DFT results

formula  symmetry  method  magnetic moment [μ_B/atom]
Fe2 Nb1 O8 Ta1  Imm2  PBE+U  0.00